Calculated properties

1. free-standing HfO2 slab (parent phase: monoclinic P21/c, orientation: (001), cation layers: 6), bare 2×1 supercell of 53 Å² with 1 Y substituting for Hf and 1 interstitial H, dopants in the surface cation layer: one-shot HSE06 on r²SCAN+rVV10 orbitals and geometries (remark: the same calculation in r2SCAN+rVV10 missed its lab check) segregation energy from the film's middle (negative if favorable) -2.034 eV per Y
2. a free-standing (111) film of 6 cation layers cut from polar orthorhombic (Pca21) Hf0.5Zr0.5O2, polar axis c, Hf and Zr in alternate planes, with 1 × (OH⁻ added on the positive face and H⁺ added on the negative face), doped with 2 Y for Hf and 1 O vacancy per 45 Å² cell, dopants in the outermost cation layer at the polarization's positive face: PBEsol on r²SCAN+rVV10 geometries (remark: the same calculation in r2SCAN+rVV10 missed its lab check; includes a lasting rearrangement of the host; the doped film is only metastable with the dopants in the middle) segregation energy from the film's middle (negative if favorable) -1.092 eV per Y
3. isolated (0001)-oriented La2O3 film with 6 cation layers, taken from the hexagonal P-3m1 structure, 1 Y on La sites per 53 Å² surface cell, in the first cation layer, 2×2 supercell, bare, hkl referred to 3.9 × 3.9 × 6.1 Å: one-shot HSE06 on r²SCAN+rVV10 orbitals and geometries (remark: the same calculation in r2SCAN+rVV10 missed its lab check) segregation energy from the film's middle (negative if favorable) 0.282 eV per Y
4. free-standing ZrO2 slab (parent phase: monoclinic P21/c, orientation: (001), cation layers: 6), Y-doped on Zr sites in a 2×1 cell, 2 Y and 1 O vacancy per 54 Å² cell, bare, dopants in the outermost cation layer: r²SCAN+rVV10 (remark: this method missed its lab check; the doped film is only metastable with the dopants in the middle) segregation energy from the film's middle (negative if favorable) -0.553 eV per Y